formula	system	theory	remark	result
reaction Ru(PhEt)(chd)* → Ru(PhEt)* + chd* on Ru(10-15) precovered with 5.9 CO per nm²	1.69 nm² cell, PhEt: ethylbenzene, chd: 1,3-cyclohexadiene	harmonic transition-state theory on r2SCAN+rVV10//rev-vdW-DF2	the same calculation in rev-vdW-DF2 missed its lab check on clean surfaces' barriers; the barrier may be far too high, as the path may not begin at the reactant's lowest pose; the barrier may be far too high, as the top wasn't joined to the reactant; no saddle, as the path falls straight to the products; may be too fast, as any rise to the separated fragments isn't counted	log10(s$_r$) at 300 °C, with s$_r$ the reactive sticking coefficient without blocking by the layer 0.0
dissociation of adsorbed MoOCl$_4$ into adsorbed MoOCl$_3$ and Cl on B-precovered Mo(321) (16.2 B atoms per nm²)	1.11 nm² surface supercell	harmonic transition-state theory on r2SCAN+rVV10//rev-vdW-DF2	the same calculation in rev-vdW-DF2 missed its lab check on clean surfaces' barriers; the search may have missed a lower arrangement of the layer; may be too fast, as any rise to the separated fragments isn't counted	common logarithm of the reaction probability per molecule striking the surface from the gas at 300 °C 0.0
dissociation of adsorbed SiH$_4$ into adsorbed SiH$_3$ and H on Cl-precovered Rh(211) (5.6 Cl atoms per nm²)	1.07 nm² surface supercell	harmonic transition-state theory on r2SCAN+rVV10//rev-vdW-DF2	the same calculation in rev-vdW-DF2 missed its lab check on clean surfaces' barriers; any barrier to entering the layer is left out; no saddle, as the path falls straight to the products; the slab's lower magnetic state isn't used	log10(s$_r$) at 300 °C, with s$_r$ the reactive sticking coefficient without blocking by the layer -0.2
dissociation of adsorbed MoO$_2$Br$_2$ into adsorbed MoO$_2$Br and Br on the O-covered, Si-terminated Mo$_3$Si(110) surface (11.8 O nm⁻²)	1.35 nm² surface supercell	harmonic transition-state theory on r2SCAN+rVV10//rev-vdW-DF2	the same calculation in rev-vdW-DF2 missed its lab check on clean surfaces' barriers; the layer has a lower arrangement that the search missed; the saddle has no imaginary mode on a rigid slab; the surface itself rearranges; the layer rearranges into a higher form than its reference, and a lower one may exist; any barrier to entering the layer is left out	log10(s$_r$) at 300 °C, with s$_r$ the reactive sticking coefficient without blocking by the layer 0.0